Computed values

| Crystal | Space group | Functional | 400–700 nm absorption cross section per volume of a sphere in water in the small-particle limit [μm²/μm³] | 700–1350 nm absorption cross section per volume of a sphere in water in the small-particle limit [μm²/μm³] |
|---|---|---|---|---|
| rhombohedral Ta3CSe3 | R-3, rhombohedral | r²SCAN+rVV10 | 12 | 4.1 |
| hexagonal GaNbS2 | P-6m2, hexagonal | r²SCAN | 13 | 8.8 |
| Nb4RhPt3 | P4/mmm | r²SCAN | 12 | 4.1 |
| cubic LiPtGa2 | Fm-3m, cubic | r²SCAN | 23 | 4.8 |